Calculated properties

We ran r2SCAN+rVV10 on Np3Rb3S8Tl [R-3m] and found that its saturation magnetic polarisation J_s is 0.24 T.

We ran r2SCAN+U on Eu3FeO6 [Cmc2_1] and found that its DOS effective mass m_d* of the conduction band is 19 m0, its CB effective density of states at room temperature is 2.2e+21 per cm³, its CB1–CB2 separation within the CBM spin channel is 0.00 eV, its absolute energy difference between the majority- and minority-spin conduction band edges is 3.67 eV, its m_h is 3.4 m0 and its hole DOS mass m_dh is 2.4 m0.

When P2Se6Ti [R3] is calculated with r2SCAN+rVV10, the mean net atomic charge of Ti from Bader analysis is 1.72 e, the mean net atomic charge of P from Bader analysis is 0.40 e and the mean net atomic charge of Se from Bader analysis is -0.42 e.

We ran r2SCAN+rVV10 on NaRe2O2Cl6 [Immm] and found that its reflectance at 450 nm is 31 %, its reflectance at 550 nm is 39 %, its reflectance at 633 nm is 44 % and its reflectance at 650 nm is 44 %.

When Nb2Pd3Rh3 [Pmmm] is calculated with r2SCAN meta-GGA, the mean Bader atomic volume of niobium is 12.4 Å³, the mean Bader atomic volume of rhodium is 15.8 Å³ and the mean Bader atomic volume of palladium is 15.5 Å³.

When Ba2S3 [I4_1md] is calculated with r2SCAN+rVV10, the hole effective mass in the ab plane is 0.91 m0 and the hole mass parallel to the c-axis is 38 m0.

When CTaV [P3m1] is calculated with r2SCAN meta-GGA, the imaginary part of the dielectric constant due to interband transitions at 0.5 eV is 65, the imaginary part of the dielectric constant due to interband transitions at 0.75 eV is 50, the imaginary part of the dielectric constant due to interband transitions at 1 eV is 38, the imaginary part of the dielectric constant due to interband transitions at 1.25 eV is 30, the imaginary part of the dielectric constant due to interband transitions at 1.5 eV is 27 and the imaginary part of the dielectric constant due to interband transitions at 2 eV is 22.

We ran r2SCAN meta-GGA on Sc2MgPt [P4/mmm] and found that its mean net atomic charge of Sc from Bader analysis is 1.40 e and its mean net atomic charge of Pt from Bader analysis is -2.57 e.

When MgRu3V2 [P4/mmm] is calculated with r2SCAN meta-GGA, the mean Bader atomic volume of magnesium is 5.2 Å³, the mean Bader atomic volume of vanadium is 9.1 Å³ and the mean Bader atomic volume of ruthenium is 20.0 Å³.

When LiLuPbSe3 [C2/m] is calculated with r2SCAN meta-GGA, the atomic volume is 24.6 Å3/atom.

When CuMg6Zn [I4/mmm] is calculated with r2SCAN meta-GGA, the mean Bader atomic volume of magnesium is 14.9 Å³, the mean Bader atomic volume of copper is 32.3 Å³ and the mean Bader atomic volume of zinc is 33.1 Å³.

We ran HSE06 hybrid DFT on La2NSb [Pnma] and found that its theoretical energy band gap is 0.57 eV.